Calculated properties

## CuPdNi2Ge2 [P4mm, tetragonal]
HSE results
average DOS within approximately ±0.2 eV of the Fermi level: 0.364 states/eV per atom

## IrCu [I41/amd, tetragonal]
HSE results
average DOS within approximately ±0.2 eV of the Fermi level: 0.542 states/eV per atom
avg. Fermi velocity vF: 3.938 10⁵ m/s